Simulation summary

crystal	system	method	remark	result
(101) face of alpha-cristobalite SiO₂ carrying 4.9 hydroxyls per square nanometre as single silanols	O atom (in a molecule with no bond to the surface; bonded to C; accepting 2 H bonds from O) of intact adsorbed MeCHO, θ = 0.61 nm⁻²	r²SCAN ΔSCF on r²SCAN+rVV10 geometries	its lab check passed, but had no case like this; at best metastable, as a reacted form is lower; less sure, as electrons probably drifted into a level that the hole pulls down	O 1s core ionization energy (relative to the vacuum level of the surface with no adsorbate, calibrated using one experimental peak) 538.90 eV; XPS chemical shift of O 1s from the substrate component 0.93 eV; core-hole screening contribution to the O 1s BE shift relative to the substrate signal 0.08 eV
hexagonal La₂O₃	(V_O–V_O) defect complex, charge -3, spin 3/2, on the O site with 4 La at a mean 2.39 Å and the O site with 4 La at a mean 2.39 Å, about C2h symmetry, nucleus: O with 4 La at 2.34 to 2.44 Å, 4.65 Å from the atom with the most spin, mean of 4 alike	PBEsol on HSE06 geometries	the ground state is unsure	¹⁷O hyperfine coupling (Axx + Ayy + Azz)/3 -0.17 MHz; axial component of the ¹⁷O hyperfine tensor, (A∥ − A_iso)/2 -0.42 MHz; local spin population from Voronoi analysis 0.031 electrons